First-principles data

trigonal ordered Si0.5Ge0.25Sn0.25 [P3m1] ((10-10) plane strained biaxially by -1%) was studied in GFN1-xTB (tight binding), where its strain-induced change in total energy equals 2.102 meV atom⁻¹ and its mean in-plane stress σ∥ (positive = tensile) equals -1.374 GPa. MgO [Fm-3m] (+1.2% biaxial strain in the (110) plane) was studied in PBEsol, where its strain-induced change in total energy equals 2.689 meV atom⁻¹ and its mean in-plane stress σ∥ (positive = tensile) equals 4.356 GPa. Within PBEsol, trigonal Al2C2Ca [P-3m1] ((0001) plane strained biaxially by -2.4%) is found to have a strain-induced change in total energy of 17.59 meV atom⁻¹ and a mean in-plane stress σ∥ (positive = tensile) of -9.425 GPa. Within PET-OMat-S (machine-learned potential), tetragonal indium bismuthide [P4/nmm] (under +2.25% shear between [100] and [001]) is found to have a strain-induced change in total energy of 0.897 meV atom⁻¹ and a τ_shear of 0.401 GPa. monoclinic ordered Ba0.2Ca0.8Te [C2/m] ((001) plane strained biaxially by -4.5%, remaining dimensions unchanged) was studied in PBEsol, where its strain-induced change in total energy equals 45.53 meV atom⁻¹ and its mean in-plane stress σ∥ (positive = tensile) equals -5.473 GPa. Within PBEsol, tetragonal Al3PSb2 [I-4m2] ((110) plane strained biaxially by +0.5%) is found to have a strain-induced change in total energy of 0.349 meV atom⁻¹ and a mean in-plane stress σ∥ (positive = tensile) of 0.452 GPa. Within PET-OMat-S (machine-learned potential), monoclinic InKS [P21/m] ((001) plane strained biaxially by +3%) is found to have a strain-induced change in total energy of 3.627 meV atom⁻¹ and a mean in-plane stress σ∥ (positive = tensile) of 0.590 GPa. Sn2Si2CGe3 [Amm2] (-3% uniaxial strain along [001]) was studied in r2SCAN, where its strain-induced change in total energy equals 5.514 meV atom⁻¹ and its σ (uniaxial, tension positive) equals -2.604 GPa. Within r2SCAN, Li5HF4 [R-3m] (+1% biaxial strain in the (0001) plane) is found to have a strain-induced change in total energy of 0.827 meV atom⁻¹ and a mean in-plane stress σ∥ (positive = tensile) of 1.628 GPa. monoclinic AuCuI4RbTl [C2] ([100] axis strained uniaxially by -0.5%) was studied in rev-vdW-DF2, where its strain-induced change in total energy equals 0.053 meV atom⁻¹ and its σ (uniaxial, tension positive) equals -0.126 GPa. Within EAM (force field), fluorite-type purple gold ((001) plane strained biaxially by +2.4%) is found to have a strain-induced change in total energy of -4.381 meV atom⁻¹ and a mean in-plane stress σ∥ (positive = tensile) of -1.022 GPa. Within r²SCAN+D3(BJ), monoclinic ordered MgBr0.5I1.5 [Pm] ([010] axis strained uniaxially by +3%) is found to have a strain-induced change in total energy of 3.970 meV atom⁻¹ and a σ (uniaxial, tension positive) of 1.258 GPa.